Calculated properties

[rev-vdW-DF2] CH3 adsorbed on Ir(111) precovered with 2.9 PF3 per nm², 1.03 nm² cell: total net Bader charge summed over the adsorbate atoms = -0.10 e, ΔΦ_ads = -0.12 eV, highest harmonic vibrational frequency of the adsorbate = 3019 1/cm